Crystal  Symmetry  Case  Theory  d_min(S-Ta) [angstrom]  Distance from S to the nearest ideal Ta lattice site (vacant) [angstrom]  Site-to-site distance d for the S jump [angstrom]
Ta  P42/mnm  S_i diffusion, highest-energy transition state of 3D migration, S neighboring 7 Ta, host Ta off-site  r²SCAN  2.22  1.47  1.84